Simulation summary

Q: What does DFT-LDA give for half-Heusler TiPdGe?
A: The calculated smallest direct gap is 1.477 eV.

Task: estimate the rigid-ion Morse (force field) result for 2H-ScCuO2 in P63/mmc, hexagonal ([0001] axis strained uniaxially by +2%).
Answer: ΔE vs. the undeformed cell 7.167 meV atom⁻¹ and uniaxial tensile stress (negative in compression) 8.879 GPa

Q: What does DFT (r2SCAN) give for Sc3SnO in Pm-3m?
A: The volume is 18 Å³/atom.

Task: estimate the r2SCAN-L result for CaCu in Cmcm, orthorhombic (at the lattice parameters of CaAu).
Answer: D(E) averaged from about 0.2 eV below to about 0.2 eV above EF 0.556 states/eV per atom and average electron speed at the Fermi level 5.487 10⁵ m/s

Task: estimate the HISS result for CuAlF6 in R-3, rhombohedral.
Answer: magnetization M 0.2 μB per atom

Q: What does r2SCAN+D3(BJ) give for LuScSe2BrCl in Pmm2, orthorhombic?
A: The density ρ is 5.051 g/cm3, the average nearest-neighbour interatomic distance is 2.659 Å, the a-axis length is 3.861 Å, the length of lattice vector b is 5.436 Å, the cell parameter along the c axis is 7.726 Å and the mean distance d_avg of the 4 nearest atoms from the Se site is 2.738 Å.

Task: estimate the hybrid DFT (HSE06) result for Cd2ZnTe3 in P3m1, trigonal.
Answer: volume 33 Å³/atom

Q: What does DFT (PBEsol) give for BeZnCd2S4 in P-42m, tetragonal?
A: The volume is 20 Å³/atom.